clean Mo(110) surface, reaction Mo(NMe2)4 → C8H23MoN4* + H* (by C-H scission; Mo(NMe2)4 = tetrakis(dimethylamido)molybdenum) at a full inhibitor layer of bis(dimethylamino)dimethylsilane (bound by SiMe2(NMe2)2 → SiC6H17N2* + ½ H2; 2.0 per nm²), lateral cell area 1.54 nm², under 10 Pa of gas; transition-state theory on rev-vdW-DF2//r2SCAN+rVV10 (remark: not checked against measurements; its electronic state is in doubt; the inhibitors move aside, over an unknown barrier; with estimated vibrations); Arrhenius activation energy for reaction from the adsorbed state (250 °C): 1.55 eV; lg(k/s⁻¹) for the reaction starting from the adsorbed state, 250 °C: -5.5